Calculated properties

Crystal	Space group	Case	Method	Remark	Electron affinity χ [eV]
HgCd2SSe2	P3m1	(11-20) facet, t_film = 4.3 Å	DFT (r2SCAN)	-	3.90
HgCuSI	Pna21	(100) facet, t_film = 10.6 Å	HSEsol	-	3.83
ordered Mg0.25Cd0.5Zn0.25S	R3m	(11-20) facet, t_film = 6.0 Å	DFT (PBEsol)	-	3.81
ordered GaTe0.25Se0.25S0.5	Pm	free-standing 2D crystal, 2 monolayers	rVV10	doubtful	4.23
beta-SrHN	-	(001) facet, t_film = 11.1 Å	vdW-DF-cx	-	1.73
TaHfScO6	P42nm	(100) facet, t_film = 7.2 Å	r2SCAN+D3(BJ)-ATM	-	4.08
SrCuBi	P-6m2	(11-20) surface, 4.5 Å film	r2SCAN+rVV10+SOC	-	2.82
AuBa2Sb	-	(110) surface slab, around 12 Å in thickness, indices relative to the ordered structure's axes, outermost Sb exchanged for Bi	DFT (PBEsol)	-	2.70
SnPbSSe	Cm	(010) facet, t_film = 18.8 Å	vdW-DF2	-	4.05
CdCu2SiS4	I-42m	(100) facet, t_film = 8.1 Å	r2SCAN+SOC	-	5.39
ZnSrBaP2	Cmc21	(100) facet, t_film = 8.5 Å	sX-LDA	-	2.63
2H-YCuO2	P63/mmc	(11-20) surface, 8.8 Å film	DFT (PBEsol)	-	1.80
ZrMgN2	I41/amd	(110) facet, t_film = 14.1 Å	DFT (r2SCAN)	-	2.77
MoSeTe	Imm2	free-standing 2D crystal, 1L	DFT-LDA	-	4.15
SnCu2S2Se	Cmc21	(110) facet, t_film = 17.3 Å	optB86b-vdW	-	5.00
lead iron tantalate	I4/m	(100) facet, t_film = 8.4 Å	r2SCAN+rVV10	not the ground state	4.73